Ge-doped (11-22)[1-100] symmetric tilt GB in hcp Ru, Ru substitutional site, 1.2 Å off the boundary plane, 1 solute/0.95 nm² by r²SCAN (remark: this method missed its lab check) -> segregation energy from a substitutional site in bulk Ru (negative if bound) -0.36 eV